Calculated properties

otherwise H-covered 4H-SiC(0001), reaction H2(g) + Cl* → H* + HCl(g) (exchange with a surface group; the two bonds swap partners) at a surface Si atom, a neighbouring Si bears H, 0.98 nm² cell | r2SCAN+rVV10 | zero-point energy correction to the activation energy from the adsorbed state: 0.06 eV | ZPE contribution to the saddle-point energy relative to the separated reactants: 0.09 eV | ΔZPE_ads before reaction: 0.03 eV | zero-point energy correction to the reaction energy from the separated reactants to the separated products: 0.10 eV
a-SiO2 surface, OH coverage 4.1 nm⁻², etch step (*O)3Si(OH) + FNO(g) → (*O)3SiF + OH(NO)(g) (FNO replacing OH), at a site where one Si atom starts bonded to O at 1.59, O at 1.61, O at 1.64, O at 1.65 Å, 1.45 nm² cell | r2SCAN+rVV10 (remark: one patch of a glass that a learned potential made; one site of one small amorphous model; the saddle may be that of another motion; the surface is metastable, as it has a lower form) | zero-point correction to the activation barrier from the adsorbed state: 0.02 eV | change in zero-point energy from the separated reactants to the transition state: 0.06 eV
dimer-reconstructed clean (100) surface of silicon, p(2×2) with buckled dimers, etch step SF6(g) → 3 F (each on 1 Si) + SF3 (on 1 Si) (SF6 breaking its S-F bond), 1.18 nm² cell | r2SCAN+rVV10 | zero-point correction to the activation barrier from the adsorbed state: -0.07 eV | change in zero-point energy from the separated reactants to the transition state: -0.07 eV | zero-point energy correction to the pre-reaction adsorption energy: 0.01 eV | ΔE_ZPE for the reaction, from isolated reactants to product: -0.14 eV
hydroxyl-terminated α-Al2O3(0001), 15.3 bridging OH per nm², reaction O-H* + CoCp2 → O-Co(C5H5)* + CpH (first ligand exchange), 1.37 nm² cell | r2SCAN+rVV10 (remark: its electronic state is in doubt) | zero-point energy correction to the activation energy from the adsorbed state: -0.16 eV | ZPE contribution to the saddle-point energy relative to the separated reactants: -0.14 eV | zero-point energy correction to the reaction energy from the separated reactants to the separated products: -0.07 eV
clean Si(001)-2×1, with one Ga atom in the nearest like top site that isn't bonded to the site, reaction Si2H6(g) → Si2H5* + H* (dissociative adsorption) at the two atoms of one dimer (bare Si and bare Si), 2.36 nm² cell | r2SCAN+rVV10 | zero-point energy correction to the activation energy from the adsorbed state: -0.02 eV | ZPE contribution to the saddle-point energy relative to the separated reactants: 0.00 eV | ΔZPE_ads before reaction: 0.02 eV | change in zero-point energy from the separated reactants to the product: 0.04 eV
amorphous HfO2 with 6.7 OH groups per square nanometer, reaction O-H* + Hf(NMe2)4 → O-Hf(NMe2)3* + HNMe2 (first ligand exchange), 1.19 nm² cell | r2SCAN+rVV10 (remark: one patch of a glass that a learned potential made) | zero-point energy correction to the activation energy from the adsorbed state: -0.09 eV | ZPE contribution to the saddle-point energy relative to the separated reactants: -0.06 eV | ΔZPE_ads before reaction: 0.03 eV | zero-point energy correction to the reaction energy from the separated reactants to the separated products: 0.03 eV
otherwise H-covered Si(001)-2×1, reaction AsH3(g) → AsH2* + H* (dissociative adsorption) at the two atoms of one dimer (bare Ge and bare Ge), 2.36 nm² cell | r2SCAN+rVV10 | zero-point energy correction to the activation energy from the adsorbed state: -0.09 eV | ZPE contribution to the saddle-point energy relative to the separated reactants: -0.02 eV | ΔZPE_ads before reaction: 0.06 eV | change in zero-point energy from the separated reactants to the product: 0.05 eV
amorphous InGaZnO4 with 6.9 OH groups per square nanometer, reaction O-ZnEt* + H2O → O-Zn(OH)* + C2H6 (co-reactant's ligand exchange; following O-H* + ZnEt2 → O-ZnEt* + C2H6; the grafted Zn is bonded to two O of the surface), 1.16 nm² cell | r2SCAN+rVV10 (remark: one patch of a glass that a learned potential made) | zero-point energy correction to the activation energy from the adsorbed state: -0.12 eV | ZPE contribution to the saddle-point energy relative to the separated reactants: 0.00 eV | ΔZPE_ads before reaction: 0.13 eV | zero-point energy correction to the reaction energy from the separated reactants to the separated products: 0.09 eV
beta-Si3N4 (0001) surface, 6.0 NH2/nm² + 6.0 NH/nm², reaction N-H* + Hf(OMe)4 → N-Hf(OMe)3* + MeOH (first ligand exchange), 1.50 nm² cell | r2SCAN+rVV10 | zero-point energy correction to the activation energy from the adsorbed state: -0.13 eV | ZPE contribution to the saddle-point energy relative to the separated reactants: -0.08 eV | ΔZPE_ads before reaction: 0.05 eV | zero-point energy correction to the reaction energy from the separated reactants to the separated products: -0.04 eV
monolayer MoS2, with one top S in 16 missing, etch step HCl(g) → Cl (on 1 Mo) + H (on 2 Mo) (HCl splitting its H-Cl bond, starting over Mo and S), 1.40 nm² cell | r2SCAN+rVV10 | zero-point correction to the activation barrier from the adsorbed state: -0.11 eV | change in zero-point energy from the separated reactants to the transition state: -0.08 eV | zero-point energy correction to the pre-reaction adsorption energy: 0.03 eV | ΔE_ZPE for the reaction, from isolated reactants to product: 0.06 eV
clean GaP(110) surface, reaction Si (adatom) + Ga (top layer) → Si (top layer) + Ga (adatom) (an adatom's exchange into the top layer), 1.25 nm² cell | r2SCAN+rVV10 | zero-point correction to the activation barrier: -0.02 eV | ZPE contribution to the reaction energy ΔE: 0.01 eV
(110) surface of RuAl with 9.0 terrace F per nm², etch step *AlF2 + *F → AlF3(g) (the Al is an adatom, and takes F from the terrace), 1.00 nm² cell | r2SCAN+rVV10 (remark: other bonds change too; r2SCAN+rVV10's magnetism here may be an artefact) | vibrational zero-point correction to ΔE‡, relative to the first structure on the path: -0.02 eV
Al(111) + 0.9 Cl nm⁻² (terrace), etch step *Al + *Cl → AlCl(g) (the Al is an adatom, and takes Cl from the terrace), 1.10 nm² cell | r2SCAN+rVV10 (remark: the saddle may be that of another motion) | zero-point correction to the activation barrier: -0.01 eV
otherwise pristine Si(001)-2×1 surface except for one Sn atom located just underneath the site, reaction H* + H* → H2(g) (recombinative desorption) at the two atoms of one dimer (Si-H and Si-H), 2.36 nm² cell | r2SCAN+rVV10 | zero-point correction to the activation barrier: -0.10 eV | zero-point vibrational contribution to the energy of reaction to the separated products: -0.16 eV
bare Co(0001), reaction MoF6 → MoF5* + F* (dissociative adsorption), 0.84 nm² cell | r2SCAN+rVV10 (remark: the saddle covers only a later part of the step) | zero point energy correction to the activation barrier from the path's start: 0.00 eV | ZPE contribution to the saddle-point energy relative to the separated reactants: -0.04 eV
bare W(110), reaction Ti(NMe2)4 → Ti(NMe2)3* + NMe2* (dissociative adsorption), 1.13 nm² cell | r2SCAN+rVV10 | zero-point energy correction to the activation energy from the adsorbed state: -0.01 eV | ZPE contribution to the saddle-point energy relative to the separated reactants: -0.03 eV | ΔZPE_ads before reaction: -0.02 eV | change in zero-point energy from the separated reactants to the product: -0.01 eV
clean Ru(0001), reaction NH2* → NH* + H* (ligand's decomposition on a metal; following NH3 → NH2* + H), 1.01 nm² cell | r2SCAN+rVV10 | zero-point correction to the activation barrier: -0.16 eV | ZPE contribution to the reaction energy ΔE: -0.15 eV
bare anatase TiO2 (101) slab, reaction Hf(NMe2)3* → Hf(NMe2)2* + NMe2* (further dissociation; following Hf(NMe2)4 → Hf(NMe2)3* + NMe2*; the grafted Hf is bonded to three O of the surface), 1.16 nm² cell | r2SCAN+rVV10 | zero-point correction to the activation barrier: -0.03 eV | ZPE contribution to the reaction energy ΔE: -0.03 eV
Ge(001)-(2×1) with all other surface sites capped by H, reaction SiH2Cl2(g) → SiHCl2* + H* (dissociative adsorption) at the two atoms of one dimer (bare Ge and bare Ge), 2.56 nm² cell | r2SCAN+rVV10 | zero-point energy correction to the activation energy from the adsorbed state: -0.05 eV | ZPE contribution to the saddle-point energy relative to the separated reactants: -0.04 eV | ΔZPE_ads before reaction: 0.01 eV | change in zero-point energy from the separated reactants to the product: 0.00 eV
Mo(110) + 5.4 Cl nm⁻² (terrace), etch step *MoO2 + *Cl → MoO2Cl(g) (the Mo is an adatom, and takes Cl from the terrace), 1.12 nm² cell | r2SCAN+rVV10 | vibrational zero-point correction to ΔE‡, relative to the first structure on the path: -0.01 eV
In-substituted bare GaN(10-10) (single In, nearest same-type top-layer site not bonded to the reaction site), reaction Ga(CH3)3(g) → Ga(CH3)2* + CH3* (dissociative adsorption; Ga(CH3)2 goes to the N atom and CH3 to the Ga atom) at two bonded surface atoms (bare Ga and bare N), 1.32 nm² cell | r2SCAN+rVV10 | zero-point energy correction to the activation energy from the adsorbed state: -0.02 eV | ZPE contribution to the saddle-point energy relative to the separated reactants: 0.02 eV | ΔZPE_ads before reaction: 0.04 eV | change in zero-point energy from the separated reactants to the product: 0.07 eV
α-AlF3(01-12) at its sixfold site, ligand transfer F* + SiCl4 → Cl* + SiFCl3, which hands Cl to a top Al atom (originally bonded to 6 F; already with 1 Cl in place of as many F), 1.92 nm² cell | r2SCAN+rVV10 | zero-point correction to the activation barrier from the adsorbed state: -0.01 eV | change in zero-point energy from the separated reactants to the transition state: 0.01 eV | zero-point energy correction to the pre-reaction adsorption energy: 0.02 eV
clean Si0.75Ge0.25(001)-2×1, strained to the lattice of Si (−1.0%), reaction GeH4(g) → GeH3* + H* (dissociative adsorption) at the two atoms of one dimer (bare Si and bare Si), 2.36 nm² cell | r2SCAN+rVV10 (remark: one random arrangement of the alloy) | zero-point energy correction to the activation energy from the adsorbed state: -0.03 eV | ZPE contribution to the saddle-point energy relative to the separated reactants: 0.00 eV | ΔZPE_ads before reaction: 0.03 eV | change in zero-point energy from the separated reactants to the product: 0.06 eV
hydroxylated monoclinic-phase ZrO2 (-111), bridging OH site density 4.5 per nm², reaction (O)2Zr(C5H5)(NMe2)* + H2O → (O)2Zr(C5H5)(OH)* + HNMe2 (co-reactant's ligand exchange; following O-H* + ZrCp(NMe2)3 → O-Zr(C5H5)(NMe2)2* + HNMe2 and then O-H* + O-Zr(C5H5)(NMe2)2* → (O)2Zr(C5H5)(NMe2)* + HNMe2; the grafted Zr is bonded to three O of the surface), 1.33 nm² cell | r2SCAN+rVV10 | zero-point energy correction to the activation energy from the adsorbed state: -0.02 eV | ZPE contribution to the saddle-point energy relative to the separated reactants: 0.07 eV | ΔZPE_ads before reaction: 0.09 eV | zero-point energy correction to the reaction energy from the separated reactants to the separated products: 0.04 eV